DFT results

## clean Cu(100), ordered monolayer of the amine C4H11N (R-NH2 → RNH2*, R = butyl)
optB88-vdW on rev-vdW-DF2 geometries results
remark: this kind of calculation missed its lab check; at one density or more, not every molecule is bonded to the surface
packing density with the lowest energy per molecule among 3.94, 4.51 and 5.26: 3.94 molecules/nm²